Calculated properties

[HISS] CsGeBiI6 (space group P312): atomic volume = 51 Å3/atom
[DFT (PBEsol)] NbPt (space group Pmma): atomic volume = 16 Å3/atom
[r2SCAN meta-GGA] Y3Co2Pb3 (space group C2/m): atomic volume = 23 Å3/atom
[r2SCAN+rVV10] Pb2ZnTe3 (space group Immm): atomic volume = 30 Å3/atom